DFT results

| formula | symmetry | method | result |
|---|---|---|---|
| In<sub>2</sub>Al<sub>2</sub>P<sub>3</sub>Sb | Cm, monoclinic | DFT-HSE06 | calculated smallest direct gap 1.051 eV; shear modulus (Hill average) 37.75 GPa; Young's modulus (Hill average) 95.96 GPa; Poisson's ratio (Hill average) 0.271; Vickers hardness (empirical estimate) 5.700 GPa; longitudinal speed of sound in a polycrystal 5.371 km/s |
| Mo<sub>2</sub>ZnN | P6<sub>3</sub>/mmc, hexagonal | DFT-PBEsol | volume 12.3 Å³/atom |